orthorhombic RbRaBr3 (Pnma, no. 62) by r2SCAN meta-GGA -> ΔE_f -2.27 eV atom⁻¹